Compound & Space group & System & Functional & Result \\
\hline
Sc2Ir6B & Fm-3m & (111) surface, 18.4 Å film & HSE12s & calculated energy gap 0.0 eV \\
CdHg2SeO6 & P-1 & - & MACE-MPA-0+D3(BJ) (machine-learned potential) & enthalpy of formation -0.9 eV atom⁻¹ \\